Q: What does r2SCAN meta-GGA give for Ti (Cccm)?
A: The calculated bandgap is 0.00 eV.
In the lab, Ti (hexagonal) shows a band gap of 0 eV (a metal, no gap).

Q: What does LAK give for Ni2AuSn4 (R-3m) (at 2.5 GPa)?
A: The calculated bandgap is 0.00 eV.

Q: What does r2SCAN meta-GGA give for Cr2NiScO6 (#146) (remark: not the ground state)?
A: The formation energy per atom is -2.41 eV/atom.

Task: estimate the r2SCAN+D3(BJ) result for Nb2Se9 (#15).
Answer: formation energy per atom -0.58 eV/atom

Q: What does WC give for Ni2PtMnN (#123) (magnetic moments in a 120° spiral)?
A: The electronic DOS in a window of about ±0.4 eV centered on the Fermi energy is 0.950 states/eV per atom, the largest on-site spin moment is 3.086 μB and the relative total energy (ferromagnetic start = 0) is -47.96 meV per Mn atom.

Task: estimate the r2SCAN meta-GGA result for ZnTi2Zr2 (#65) (fixed Zr2Ti2Ag cell).
Answer: Debye temperature from elastic wave velocities 308.5 K

Task: estimate the DFT (PBEsol) result for CuAg4Cl5 (#160) (+2.4% (0001) biaxial strain).
Answer: volume 23.9 Å³/atom

Task: estimate the PET-MAD-S 1.6 (machine-learned potential) result for SnHg2STe2 (P3m1).
Answer: volume 33.1 Å³/atom

Q: What does WC give for TaHfF6 (#225) (remark: doubtful: a missing or small moment may come from starting with too little spin, or none)?
A: The calculated bandgap is 0.00 eV.

Q: What does HSE06 hybrid DFT give for CoCdF5 (#71) (+3.6% [010]/[001] shear strain)?
A: The calculated bandgap is 3.46 eV.

Q: What does rev-vdW-DF2 give for Sn4Mg3GeO8 (#6) (at a pressure of 1.5 GPa)?
A: The longest center-to-vertex distance in the Mg coordination polyhedron is 2.209 Å and the volume change is -3.486 %.

Task: estimate the PET-MAD-S 1.6 (machine-learned potential) result for Ba2Cu2AsSbF2 (P4mm).
Answer: volume 21.8 Å³/atom

Task: estimate the DFT-LDA result for C10H8N2 (#14).
Answer: calculated bandgap 3.12 eV

Q: What does DFT (PBEsol) give for CrCo3 (P63/mmc)?
A: The unit cell dimension a is 4.885 Å, the c-axis length is 3.894 Å, the mass per unit volume is 9.444 g cm⁻³ and the average nearest-neighbor distance ⟨d_NN⟩ is 2.402 Å.

Q: What does EAM (force field) give for W3Ta2 (#166) (uniaxial ε_[0001] = -4.5%, ε_⊥ = 0)?
A: The E(ε) − E(0) is 51.48 meV atom⁻¹ and the uniaxial stress (tension positive) is -23.79 GPa.

Q: What does DFT (PBEsol) give for GaSc3O (#221)?
A: The lowest ω_opt(Γ) (< 0 if imaginary) is 148.5 1/cm.